With DFT (r2SCAN), we obtain for a neutral O vacancy in CaMoO4 (P4/nbm) a change of the net moment by a vacancy of 0.00 μB. Calculations on a neutral Cu vacancy in K2Cu4S3 (No. 12) with DFT (r2SCAN) yield a change of the net moment by a vacancy of 0.00 μB. With DFT (r2SCAN), we obtain for a neutral N vacancy in ErTa2N4 (No. 62) (remark: 4f moments left out) a change of the net moment by a vacancy of 0.00 μB. Calculations on a neutral Te vacancy in Y3GaTe2 (Immm) with r2SCAN+rVV10 yield a change of the net moment by a vacancy of 0.00 μB. With r2SCAN+rVV10, we obtain for a neutral Zn vacancy in orthorhombic zinc germanium dinitride (No. 33) a change of the net moment by a vacancy of 2 μB. Calculations on a neutral Y vacancy in YRhCd2 (Cmcm) with DFT (r2SCAN) yield a change of the net moment by a vacancy of 0.00 μB. Calculations on a neutral Cu vacancy in K2Cu2ThS4 (C2/m) with DFT (r2SCAN) yield a change of the net moment by a vacancy of 0.02 μB. Calculations on a neutral Te vacancy in Zn2GeTe4 (No. 82) with r2SCAN+rVV10 yield a change of the net moment by a vacancy of 0.00 μB.